DFT results

- Mo atom inserted into amorphous SiO2, charge state 0, averaged over cells: DD-PBE0 on r²SCAN geometries (remark: not checked against measurements; a learned potential made the glass; an electronic state is unsure) barrier to migrate 10 Å from its lowest site 2.38 eV
- Cu atom inserted into amorphous SnO2, charge state +2, averaged over cells: PBEsol on r²SCAN geometries (remark: not checked against measurements; a learned potential made the glass) barrier to migrate 10 Å from its lowest site 2.43 eV
- an extra K atom in hydrogenated amorphous silicon carbide (SiC:H) with 42% H, charge +1, mean over cells: PBEsol on r²SCAN geometries (remark: not checked against measurements; the glass is a bond-switching model) barrier to migrate 10 Å from its lowest site 1.49 eV
- an extra Ge atom in fluorosilicate glass (SiOF) with 7% F, charge +1, mean over cells: DD-PBE0 on r²SCAN geometries (remark: not checked against measurements; the glass is a bond-switching model) barrier to migrate 10 Å from its lowest site 0.75 eV
- Cd atom inserted into amorphous Al2O3, charge state +2, averaged over cells: r2SCAN meta-GGA (remark: not checked against measurements; a learned potential made the glass; a lower path may be missing) barrier to migrate 10 Å from its lowest site 3.44 eV
- Na atom inserted into amorphous Al3O3N, charge state +1, averaged over cells: PBEsol on r²SCAN geometries (remark: not checked against measurements; a learned potential made the glass; a lower path may be missing) barrier to migrate 10 Å from its lowest site 2.69 eV
- extra sodium atom in amorphous SiOₓ where x = 1.5, charge state +1, averaged over cells: PBEsol on r²SCAN geometries (remark: not checked against measurements; the glass is a bond-switching model) barrier to migrate 10 Å from its lowest site 0.43 eV
- Ru atom inserted into amorphous HfSiO4, charge state 0, averaged over cells: r²SCAN+rVV10 on r²SCAN geometries (remark: not checked against measurements; a learned potential made the glass; an electronic state is unsure) barrier to migrate 10 Å from its lowest site 1.69 eV
- Ru atom inserted into amorphous Si4O5N2, charge state 0, averaged over cells: HSE06 on r²SCAN geometries (remark: not checked against measurements; a learned potential made the glass) barrier to migrate 10 Å from its lowest site 2.84 eV
- added Ru atom in borophosphosilicate glass, 3 B + 2 P per 14 Si, charge state +1, averaged over cells: DD-PBE0 on r²SCAN geometries (remark: not checked against measurements; the glass is a bond-switching model) barrier to migrate 10 Å from its lowest site 1.51 eV
- an extra Rh atom in fluorosilicate glass (SiOF) with 7% F, charge +1, mean over cells: PBEsol on r²SCAN geometries (remark: not checked against measurements; the glass is a bond-switching model) barrier to migrate 10 Å from its lowest site 0.62 eV
- Ru atom inserted into amorphous TiO2, charge state 0, averaged over cells: HSE06 on r²SCAN geometries (remark: not checked against measurements; a learned potential made the glass; a saddle is unconfirmed) barrier to migrate 10 Å from its lowest site 2.25 eV
- isolated Li atom dissolved in compacted a-SiO2, charge state +1, averaged over cells: HSE06 on r²SCAN geometries (remark: not checked against measurements; the glass is a bond-switching model) barrier to migrate 10 Å from its lowest site 0.77 eV
- interstitial Zn atom in borosilicate glass with a B:Si ratio of 4:15, charge state 0, averaged over cells: r2SCAN meta-GGA (remark: not checked against measurements; the glass is a bond-switching model) barrier to migrate 10 Å from its lowest site 1.00 eV
- K atom inserted into amorphous CaMgSi2O6, charge state +1, averaged over cells: r²SCAN+rVV10 on r²SCAN geometries (remark: not checked against measurements; a learned potential made the glass) barrier to migrate 10 Å from its lowest site 2.36 eV
- added Na atom in hydrogenated amorphous silicon carbide with 42% H (SiC:H), charge state +1, averaged over cells: HSE06 on r²SCAN geometries (remark: not checked against measurements; the glass is a bond-switching model) barrier to migrate 10 Å from its lowest site 0.73 eV